| Compound | Symmetry | System | observed | Functional | Computed lowest direct band-gap energy E_dir [eV] |
|---|---|---|---|---|---|
| RbTlMg2F6 | P4/mmm | on the lattice of RbKMg2F6 | - | PBE0@PBE | 6.578 |
| tetragonal SnHfO₄ | P4̄m2, No. 115 | - | - | LAK | 2.809 |
| 2H-LiNbS2 | P63/mmc | - | - | vdW-DF | 1.466 |
| rhombohedral SnPbI₆ | R3, No. 146 | - | - | PBE+D3(BJ) | 0.731 |
| GeSiO4 | Cmmm | - | - | PBE | 3.125 |
| cubic ordered MgSe₀.₇₅S₀.₂₅ | Pm3̄m, No. 221 | - | - | LDA (VWN) | 1.738 |
| orthorhombic WZrO₅ | Amm2, No. 38 | - | - | r2SCAN | 0.756 |
| zinc-blende Si₀.₅Ge₀.₅ | - | - | - | PBEsol | 1.242 |
| trigonal ordered Sc₀.₅Ga₀.₅N | P3m1, No. 156 | on the lattice of ScAlN2 | - | r2SCAN | 2.937 |
| wurtzite zinc(II) selenide | - | - | band gap = 2.8 eV (wurtzite) | HSE06@PBE | 2.431 |
| trigonal ordered ZnS₀.₅Te₀.₅ | P3m1, No. 156 | -0.75% biaxial strain in the (11-20) plane | - | HSE06@PBE | 1.087 |
| PbTiO3 | I4/mcm | - | - | PBE | 1.593 |